DFT results

the attack of HF2⁻, accompanied by NH4⁺, that cleaves the Ge–Si bond of Ge(SiH3)2(OH)-SiH3 (a molecular model of SiGe) in water (3 extra explicit H2O, [preassociated etchant] = 1 M, direct route, no adduct) was studied in ωB97M-V/SMD//B3LYP-D4 (remark: this method missed its lab check), where its Eel(reactant complex) − Eel(separated reactants) equals -32.3 kJ mol⁻¹, its electronic energy of intermediate IM (target bond cleaved, entering group bonded to the central atom) measured from the separated-reactant limit equals 98.2 kJ mol⁻¹, its second-step (2 H transfers) transition-state electronic energy relative to the reactants at infinite separation equals 107.5 kJ mol⁻¹ and its Eel(product complex) − Eel(separated reactants) equals -66.8 kJ mol⁻¹.

Within ωB97M-V/SMD//B3LYP-D4, aqueous-phase rupture of the Sn–O linkage by HF in a tin-oxo photoresist modeled as the cluster Sn(CH3)(OH)2-OSn(OH)2CH3 (3 added explicit waters, c(etchant) = 1 mol/L, via initial addition of the new group to the metal) (remark: this method missed its lab check; includes the metal's uptake of water; the metal may hold too few waters; forms with a further bridge, which can be much lower, were left out) is found to have an Eel(reactant complex) − Eel(separated reactants) of -86.5 kJ mol⁻¹, a relative electronic energy of the intermediate with the bond uncleaved and a new ligand other than water at the metal center (separated reactants = 0) of -118.6 kJ mol⁻¹ and an electronic energy change from the isolated reactants to transition state 2 (Sn-O bond dissociation) of -96.5 kJ mol⁻¹.

Within ωB97M-V/SMD//B3LYP-D4, B–O scission by aqueous F⁻ in borosilicate glass modeled as the B(OH)2–OSi(OH)3 cluster (2 additional explicit water molecules, 1 M etchant, associative mechanism) (remark: this method missed its lab check) is found to have an Eel(reactant complex) − Eel(separated reactants) of -74.3 kJ mol⁻¹, an electronic energy change from the separated reactants to the first transition state (forming the B-F bond) of -51.6 kJ mol⁻¹, an electronic energy of the adduct intermediate relative to the separated reactants of -83.5 kJ mol⁻¹, an electronic energy change from the isolated reactants to transition state 2 (B-O bond dissociation) of -8.3 kJ mol⁻¹ and an Eel(product complex) − Eel(separated reactants) of -79.8 kJ mol⁻¹.

the aqueous cleavage of the Si-As bond of SiH2(OH)-AsH2 (a cluster model of arsenic-doped silicon) by F⁻ with NH4⁺ (3 further explicit waters, etchant at 1 mol/L, its parts already together, associative path) was studied in ωB97M-V/SMD//B3LYP-D4 (remark: this method missed its lab check), where its Eel(reactant complex) − Eel(separated reactants) equals -43.7 kJ mol⁻¹, its electronic energy change from the separated reactants to the first transition state (forming the Si-F bond) equals -21.0 kJ mol⁻¹, its ΔE_elec of the first intermediate (adduct) vs. separated reactants equals -33.8 kJ mol⁻¹, its electronic energy change from the isolated reactants to transition state 2 (Si-As bond dissociation) equals -26.5 kJ mol⁻¹, its relative electronic energy of the second intermediate (bond cleaved, new group at the center, separated reactants set to zero) equals -31.0 kJ mol⁻¹ and its TS3 electronic energy (H transfer, vs. free reactants) equals -16.3 kJ mol⁻¹.

Within ωB97M-V/SMD//B3LYP-D4, the aqueous cleavage of the Si-N bond of the silicon oxynitride cluster model Si(OSiH3)(NH2)2-NHSiH3 by F⁻ with NH4⁺ (3 extra explicit H2O, [preassociated etchant] = 1 M, associative mechanism) (remark: this method missed its lab check) is found to have an Eel(reactant complex) − Eel(separated reactants) of -45.2 kJ mol⁻¹, an electronic energy change from the separated reactants to the first transition state (forming the Si-F bond) of -29.7 kJ mol⁻¹, a ΔE_elec of the first intermediate (adduct) vs. separated reactants of -51.6 kJ mol⁻¹, a ΔE(TS2, H transfer) relative to separated reactants of -19.0 kJ mol⁻¹, a ΔE_elec of INT2 (adduct) vs. separated reactants of -52.2 kJ mol⁻¹ and an electronic energy of the third saddle point (Si-N breaking) relative to the separated-reactant limit of -38.1 kJ mol⁻¹.

H3O⁺-assisted hydrolysis of SiF3–OSiH3 (a cluster mimicking SiO2) at the Si–O bond in water (4 additional explicit water molecules, 1 M etchant, associative mechanism) was studied in ωB97M-V/SMD//B3LYP-D4 (remark: this method missed its lab check; probably too high, as the hydronium must stay beside the bond), where its Eel(reactant complex) − Eel(separated reactants) equals -27.8 kJ mol⁻¹, its electronic energy change from the separated reactants to the first transition state (forming the Si-O bond) equals -22.6 kJ mol⁻¹, its ΔE_elec of the first intermediate (adduct) vs. separated reactants equals -35.9 kJ mol⁻¹, its second-step (2 H transfers) transition-state electronic energy relative to the reactants at infinite separation equals 6.0 kJ mol⁻¹, its ΔE_elec of INT2 (adduct) vs. separated reactants equals -19.4 kJ mol⁻¹ and its electronic energy of the third saddle point (Si-O breaking) relative to the separated-reactant limit equals -14.3 kJ mol⁻¹.

Within ωB97M-V/SMD//B3LYP-D4, the aqueous cleavage of the Si-N bond of Si(NHSiH3)3-NH2 (a cluster model of silicon nitride) by NH3 (3 further explicit waters, etchant at 1 mol/L, associative path) (remark: this method missed its lab check) is found to have an Eel(reactant complex) − Eel(separated reactants) of -41.0 kJ mol⁻¹, an electronic energy of TS1 (Si–O bond formation and H transfer) relative to the separated reactants of 1.6 kJ mol⁻¹, a ΔE_elec of the first intermediate (adduct) vs. separated reactants of -16.9 kJ mol⁻¹, a ΔE(TS2, H transfer) relative to separated reactants of -4.5 kJ mol⁻¹, a ΔE_elec of INT2 (adduct) vs. separated reactants of -69.9 kJ mol⁻¹ and an E_elec of the Si–N bond-forming transition state TS3 relative to the sum of the isolated reactant energies of -11.6 kJ mol⁻¹.

the cleavage of the Si–O bond by aqueous F⁻ in the SiH2(GeH3)-OH cluster model of SiGe (3 additional explicit water molecules, 1 M etchant, associative mechanism) was studied in ωB97M-V/SMD//B3LYP-D4 (remark: this method missed its lab check), where its Eel(reactant complex) − Eel(separated reactants) equals -43.7 kJ mol⁻¹ and its electronic energy of the adduct intermediate relative to the separated reactants equals -41.5 kJ mol⁻¹.